formula  space group  case  functional  remark  result
Cl3Cs2CuI3Mn  Fmm2  -  GGA-PBEsol  doubtful: the gap is so narrow that the bands may be inverted  hole mass (harmonic mean over directions) 0.316 m_e
AgBSe2  I-42d  -  r2SCAN+D3(BJ)-ATM  doubtful  hole mass (harmonic mean over directions) 0.380 m_e
GeBi2S4  R-3m  sheet, 2 layers  optB86b-vdW  doubtful  hole mass (harmonic mean over directions) 1.281 m_e
AgNaPbSe2  P2/c  -  GGA-PBEsol  -  hole mass (harmonic mean over directions) 0.528 m_e
ordered Sn0.5Ge0.5Se2  P-42c  -  GGA-PBEsol  -  hole mass (harmonic mean over directions) 0.210 m_e; shear modulus (Hill average) 8.89 GPa; Young's modulus (Hill average) 23.45 GPa; elastic constant C11 34.68 GPa; elastic constant C12 6.65 GPa
InAl2P2As  I-4m2  -  BEEF-vdW  -  hole mass (harmonic mean over directions) 0.270 m_e
strontium orthovanadate  C2  -  r2SCAN-L  doubtful  hole mass (harmonic mean over directions) 2.231 m_e
ordered Ga0.4Al0.6N  Imm2  -  GGA-PBEsol  -  hole mass (harmonic mean over directions) 0.888 m_e; shear modulus (Hill average) 113.7 GPa; Young's modulus (Hill average) 286.1 GPa; Poisson's ratio (Hill average) 0.258; Vickers hardness (empirical estimate) 17.17 GPa; longitudinal speed of sound in a polycrystal 8.843 km/s